DFT results

With r2SCAN, we obtain for the 197Au Mössbauer spectrum of ScAuAl2 [P4/mmm] a quadrupole splitting ΔE$_Q$ of Au of 0.50 mm/s, an EFG tensor eigenvalue V$_{zz}$ for Au of 4.75 ×10²¹ V/m² and an EFG asymmetry (Au) of 0.00.

Calculations on Au-197 Moessbauer spectrometry of Pt$_3$AuZn$_2$ [P4/mmm] with r2SCAN yield a quadrupole splitting ΔE$_Q$ of Au of -0.23 mm/s, an EFG tensor eigenvalue V$_{zz}$ for Au of -2.19 ×10²¹ V/m² and an EFG asymmetry (Au) of 0.00.

Calculations on the AlAs$_{0.75}$Sb$_{0.25}$/AlAs$_{0.375}$Sb$_{0.625}$ interface grown on InP(001) with HSE06 + SOC yield a conduction-band edge of AlAs$_{0.375}$Sb$_{0.625}$ above that of AlAs$_{0.75}$Sb$_{0.25}$ of 0.158 eV.

With vdW-DF3-opt2, we obtain for alpha-yttrium a G$_{iso}$ of 26.1 GPa, a tensile modulus (isotropic) of 65.1 GPa, a Poisson's ratio (polycrystalline average) of 0.244 and a stiffness matrix element C12 of 24.2 GPa. Experimentally, it has a shear modulus of 25.5 GPa (α), a Young's modulus of 63.5 GPa (hcp, 298 K), a Poisson's ratio of 0.24 (polycrystal, 298 K) and a C12 of 28.5 GPa (single crystal, 300 K).

Calculations on CsKMoBr$_6$ [P312] with r2SCAN+U+rVV10 shifted to the HSE06 gap yield a linear absorption coefficient (direct transitions, 589 nm) of 10 per μm.

Calculations on CaPd$_3$Pt$_2$ [P6/mmm] with r2SCAN yield a magnitude of the Pd quadrupole coupling constant of 9.28 MHz, a highest nuclear quadrupole resonance frequency of palladium of 2.66 MHz, an EFG tensor eigenvalue V$_{zz}$ for Pt of -2.58 ×10²¹ V/m² and an EFG asymmetry (Pt) of 0.00.

With r2SCAN + SOC, we obtain for FeNi$_2$Cu [R$\bar{3}$m] a magneto-crystalline anisotropy energy density K$_{MCA}$ of -0.90 MJ/m³ and a magnetic anisotropy energy (MAE) of -0.083 meV per magnetic atom.

With r2SCAN + SOC, we obtain for Eu$_3$(BO$_3$)$_2$ [C2/c] a magneto-crystalline anisotropy energy density K$_{MCA}$ of 0.71 MJ/m³ and a magnetic anisotropy energy (MAE) of 0.22 meV per magnetic atom.

With r2SCAN shifted to the HSE06 gap + SOC, we obtain for Rb2PtPo2 [Immm] a linear absorption coefficient (direct transitions, 589 nm) of 20 per μm.

Calculations on CaIn$_5$Al [P4/mmm] with r2SCAN yield an E above hull of 63 meV/atom.

With r2SCAN + SOC, we obtain for Hf$_3$FeRu$_2$ [P4/mmm] a ruthenium orbital moment m$_{orb}$ for S ∥ c of -0.003 μB, an orbital contribution to the Fe magnetic moment with spins oriented along the a axis of 0.014 μB and an orbital contribution to the Ru magnetic moment with spins oriented along the a axis of -0.001 μB.

Calculations on SrCaAu$_2$Ge$_2$ [P$\bar{3}$m1] with r2SCAN yield an EFG tensor eigenvalue V$_{zz}$ for Au of 33.4 ×10²¹ V/m².

With r2SCAN with HSE06 band edges, we obtain for Mg$_{Sc}$ in Sm$_2$CoScO$_6$ [P2$_1$/c] (in the growth that favours it most) (remark: further charges may be stable) a formation energy with the Fermi level at midgap of -0.43 eV.

With r2SCAN, we obtain for CsMnP [P4/nmm] a Néel point of 319 K, a T$_{MF}$ of 1040 K and a Θ$_{CW}$ of -2240 K.

With r2SCAN, we obtain for YCoIr$_2$Ga$_4$ [R$\bar{3}$m] an EFG tensor eigenvalue V$_{zz}$ for Ir of -1.50 ×10²¹ V/m², an EFG asymmetry (Ir) of 0.52, a magnitude of the Ir quadrupole coupling constant of 29.7 MHz and a highest nuclear quadrupole resonance frequency of iridium of 15.5 MHz.

With r2SCAN+rVV10, we obtain for HAsTeO$_5$ [P2$_1$/c] a vibrational Helmholtz free energy at 600 K of -8 meV/atom.

Calculations on n-type conduction in half-Heusler FeTiTe with HSE06 + SOC yield a thermopower S with 1e+18 carriers/cm³ at 900 K of -916 μV K⁻¹, a thermopower S with 1e+19 carriers/cm³ at 900 K of -718 μV K⁻¹, a thermopower S with 1e+20 carriers/cm³ at 900 K of -520 μV K⁻¹ and a thermopower S with 1e+21 carriers/cm³ at 900 K of -321 μV K⁻¹.

Calculations on FeNiPtCu [I$\bar{4}$m2] with r2SCAN + SOC yield an iron orbital moment m$_{orb}$ for S ∥ c of 0.069 μB, a nickel orbital moment m$_{orb}$ for S ∥ c of 0.011 μB, a platinum orbital moment m$_{orb}$ for S ∥ c of 0.079 μB, an orbital contribution to the Fe magnetic moment with spins oriented along the a axis of 0.065 μB, an orbital contribution to the Ni magnetic moment with spins oriented along the a axis of 0.025 μB and an orbital contribution to the Pt magnetic moment with spins oriented along the a axis of 0.077 μB.

With r2SCAN + SOC, we obtain for Cr2NiRh5 [I4/mmm] a magneto-crystalline anisotropy energy density K$_{MCA}$ of 0.77 MJ/m³, a magnetic anisotropy energy (MAE) of 0.17 meV per magnetic atom, a μ₀H_K of 7.3 T, a magnetic hardness parameter of 3.70 and a theoretical limit of the magnetic energy product (BH)_max of 14 kJ/m³.

Calculations on Au-197 Moessbauer spectrometry of Eu$_3$AuO$_6$ [P$\bar{1}$] with r2SCAN yield a quadrupole splitting ΔE$_Q$ of Au of 1.70 mm/s, an EFG tensor eigenvalue V$_{zz}$ for Au of 15.7 ×10²¹ V/m² and an EFG asymmetry (Au) of 0.31.

With HSE06 + SOC, we obtain for Cu$_2$ZrSeS$_2$ [C2/m] an intrinsic Seebeck coefficient at 900 K with DOS scattering of 84 μV K⁻¹.

Calculations on SmBiO$_2$Br$_2$ [P4mm] with HSE06 (remark: 4f levels left out) yield a computed band gap with SOC of 2.82 eV and a computed spin-orbit-corrected direct band-gap energy of 3.17 eV.

With r2SCAN+rVV10, we obtain for osmium-189 Mössbauer spectra of rhombohedral I2 Os1 Th2 [R-3m] an Os quadrupole interaction eQV_zz of -12.62 mm/s, an EFG tensor eigenvalue V$_{zz}$ for Os of -17.7 ×10²¹ V/m² and an EFG asymmetry (Os) of 0.00.

Calculations on Nb$_3$SeI$_3$Br$_3$Cl [P3m1] with r2SCAN+rVV10 yield an E above hull of 35 meV/atom.